First-principles data

When an O atom (bonded to 1 In and 2 Zn; to 1 In and 3 Zn without the defect; 3.34 Å from the defect) at interstitial H (charge -1; as a hydroxyl; nearest metals Zn at 2.3 Å, Ga at 2.4 Å, Zn at 2.6 Å, Ga at 2.7 Å and Zn at 2.7 Å) in non-crystalline InGaZnO4 is calculated with DFT (r2SCAN) (remark: not checked against measurements; a learned potential made the glass; the structure isn't a minimum in HSE06; it may ionize in a larger cell; metals trap two of the electrons, and in HSE06 such forms are almost never as stable as charge +1; includes a lasting rearrangement of the glass; without the cell's charged background, about 0.2 eV higher per unit of positive charge; with the core hole its sign may differ), the initial-state ΔBE(O 1s) vs. the O mean in the defect-free film is -0.49 eV and the initial-state ΔBE(O 1s) vs. the same atom without the defect is -0.03 eV.